Calculated properties

- tin disulfide (SnS₂) (space group P-3m1, #164), 1T, (0001)[2-1-10] shear, other stresses relaxed: r²SCAN+rVV10 (remark: the indices depend on the axes' setting, which may be turned 180° about c from the usual one) d(Sn–S) of the most stretched bond at shear strain γ = 0% 2.572 Å, d(Sn–S) of the most stretched bond at shear strain γ = 1.4% 2.574 Å, d(Sn–S) of the most stretched bond at shear strain γ = 3.5% 2.577 Å, d(Sn–S) of the most stretched bond at shear strain γ = 5.2% 2.578 Å, d(Sn–S) of the most stretched bond at shear strain γ = 6.1% 2.579 Å, d(Sn–S) of the most stretched bond at shear strain γ = 7% 2.579 Å